Calculations on Sc2CoIn8 [P4/mmm] with r²SCAN yield an electrons per atom (filled shells, In 5p) of 2.1 and a band centre from the Fermi level (filled shells, In 5p) of -3.60 eV.

With r²SCAN, we obtain for Ag8Te3Se [P1] an electrons per atom (filled shells, Ag 4d) of 9.9, a band centre from the valence band top (filled shells, Ag 4d) of -4.32 eV, an electrons per atom (filled shells, Te 5s) of 1.8, a band centre from the valence band top (filled shells, Te 5s) of -11.45 eV, an electrons per atom (filled shells, Te 5p) of 4.7 and a band centre from the valence band top (filled shells, Te 5p) of -2.82 eV.

Calculations on C17H14AgClN2O5 [P21/m] with r2SCAN+rVV10 yield an electrons per atom (filled shells, Ag 4d) of 9.8, a band centre from the valence band top (filled shells, Ag 4d) of -2.08 eV, an electrons per atom (filled shells, C 2p) of 2.7, a band centre from the valence band top (filled shells, C 2p) of -5.24 eV, an electrons per atom (filled shells, O 2p) of 4.7 and a band centre from the valence band top (filled shells, O 2p) of -3.82 eV.

Calculations on Y16Ru5In14 intermetallic [P2/m] with r²SCAN yield an electrons per atom (filled shells, Y 4d) of 2.0, a band centre from the Fermi level (filled shells, Y 4d) of -1.90 eV, an electrons per atom (filled shells, Ru 4d) of 7.5, a band centre from the Fermi level (filled shells, Ru 4d) of -1.85 eV, an electrons per atom (filled shells, In 5s) of 1.1 and a band centre from the Fermi level (filled shells, In 5s) of -5.74 eV.

With r2SCAN+rVV10, we obtain for thallium bismuth chloride (Tl3BiCl6) [P42/m] an electrons per atom (filled shells, Tl 6s) of 1.9, a band centre from the valence band top (filled shells, Tl 6s) of -3.16 eV, an electrons per atom (filled shells, Tl 6p) of 0.7, an electrons per atom (filled shells, Bi 6s) of 2.0, a band centre from the valence band top (filled shells, Bi 6s) of -8.97 eV and an electrons per atom (filled shells, Bi 6p) of 1.8.

Calculations on potassium sodium strontium bromide (KNaSrBr4) [Imma] with r2SCAN+rVV10 yield an electrons per atom (filled shells, K 3p) of 6.0, a band centre from the valence band top (filled shells, K 3p) of -11.58 eV, an electrons per atom (filled shells, Br 4p) of 5.8 and a band centre from the valence band top (filled shells, Br 4p) of -1.02 eV.

With r2SCAN+U, we obtain for barium vanadium oxide (BaVO3) [Cm] an electrons per atom (filled shells, Ba 5p) of 5.9, a band centre from the valence band top (filled shells, Ba 5p) of -12.25 eV, an electrons per atom (filled shells, V 3d) of 3.0, a band centre from the valence band top (filled shells, V 3d) of -3.98 eV, an electrons per atom (filled shells, O 2p) of 5.0 and a band centre from the valence band top (filled shells, O 2p) of -3.89 eV.

Calculations on La8RuAg2 intermetallic [C2/m] with r²SCAN yield an electrons per atom (filled shells, La 5d) of 2.3, a band centre from the Fermi level (filled shells, La 5d) of -1.22 eV, an electrons per atom (filled shells, La 4f) of 0.1, a band centre from the Fermi level (filled shells, La 4f) of -1.15 eV, an electrons per atom (filled shells, Ru 4d) of 7.3 and a band centre from the Fermi level (filled shells, Ru 4d) of -2.16 eV.

With r2SCAN+U, we obtain for Ca2AlMoO5 [Cc] an electrons per atom (filled shells, Al 3p) of 0.7, a band centre from the valence band top (filled shells, Al 3p) of -5.51 eV, an electrons per atom (filled shells, Mo 4d) of 4.2, a band centre from the valence band top (filled shells, Mo 4d) of -3.09 eV, an electrons per atom (filled shells, O 2p) of 5.2 and a band centre from the valence band top (filled shells, O 2p) of -4.21 eV.

With r²SCAN, we obtain for yttrium hafnium germanide (YHfGe) [I4/mmm] an electrons per atom (filled shells, Ge 4p) of 3.2 and a band centre from the Fermi level (filled shells, Ge 4p) of -2.49 eV.

Calculations on LiRhPdIn [F-43m] with r²SCAN yield an electrons per atom (filled shells, Rh 4d) of 8.6, a band centre from the Fermi level (filled shells, Rh 4d) of -1.59 eV, an electrons per atom (filled shells, Pd 4d) of 9.4, a band centre from the Fermi level (filled shells, Pd 4d) of -2.78 eV, an electrons per atom (filled shells, In 5s) of 1.1 and a band centre from the Fermi level (filled shells, In 5s) of -5.98 eV.

With r²SCAN, we obtain for cobalt nickel silicide (Co2NiSi2) [Pmma] an electrons per atom (filled shells, Co 3d) of 8.0, a band centre from the Fermi level (filled shells, Co 3d) of -2.22 eV, an electrons per atom (filled shells, Ni 3d) of 8.9, a band centre from the Fermi level (filled shells, Ni 3d) of -2.15 eV, an electrons per atom (filled shells, Si 3p) of 2.9 and a band centre from the Fermi level (filled shells, Si 3p) of -4.45 eV.